Simulation summary

| Crystal | Symmetry | Functional | Stiffness matrix element C13 [GPa] | Stiffness matrix element C33 [GPa] | Stiffness matrix element C44 [GPa] | ν_H | Polycrystalline longitudinal sound velocity [km s⁻¹] | Transverse elastic wave velocity in the polycrystal [km s⁻¹] |
|---|---|---|---|---|---|---|---|---|
| tetragonal MgBeSe2 | I-42d, No. 122 | DFT (r2SCAN) | 51.15 | 77.77 | 42.41 | 0.295 | 5.280 | 2.849 |